DFT results

| crystal | space group | functional | formation energy [eV per atom] |
|---|---|---|---|
| Cs2LaRuO6 | Fm-3m | DFT-r2SCAN | -1.9 |
| AgCuO | P2_1/m | DFT-r2SCAN | -0.4 |